First-principles data

Formula; Space group; Theory; Result
Ba2Ta5O9; P4/mmm; anisotropic Eliashberg theory in PBEsol; superconducting temperature by anisotropic Eliashberg theory 0.1 K
SrAu2Se2; I41/amd; AMSET (on r2SCAN's bands); "mobility of electrons in the cell 29.0 cm²/(V s); mobility of holes in the cell 20.5 cm²/(V s)"
Pd3Si; Pm-3m; r²SCAN; volume 14 Å³/atom
CoNi3Si4; Pm; r2SCAN+DMFT at 600 K with a fixed double counting, paramagnetic; "paramagnet's gap by DMFT 0.0 eV; mass enhancement by DMFT 1.15; electronic heat capacity coefficient γ by DMFT, per formula unit 5.0 mJ/(mol K²); instantaneous local moment by DMFT 1.279 μB; lasting local moment by DMFT 0.06 μB"
Ca5Al2; Ibam; r²SCAN; magnetic moment 0.0 μB/atom
Cd2SnSe4; I-4; G0W0@HSE06 with spin-orbit coupling; "inversion energy by G0W0 (negative if inverted) 2.05 eV; margin of the class by G0W0 2.05 eV"
Hg2SnSe4; I-4; r2SCAN+rVV10; "shear modulus 16 GPa; Young's modulus 41 GPa"
Mg6TiO8; Fm-3m; G0W0@r2SCAN; calculated excess of the least direct gap over the band gap by G0W0, before the exciton 0.04 eV